Calculated properties

Compound	Symmetry	Case	Functional	Remark	Result
S3Se3TaW2	-	two-dimensional crystal	RPBE	-	electronic density of states near the Fermi level (within about 0.2 eV) 0.363 states/eV per atom
orthorhombic AsO4Ta	No. 65	-	MACE-MPA-0 (machine-learned potential)	-	enthalpy of formation -2.12 eV atom⁻¹
rhombohedral As3B2In5P4	No. 160	-	PET-OMat-S (machine-learned potential)	without LO-TO splitting	highest Γ-point phonon frequency 602 1/cm
orthorhombic GeNi4Si3	No. 36	-	DFT (PBE)	-	theoretical band gap 0.00 eV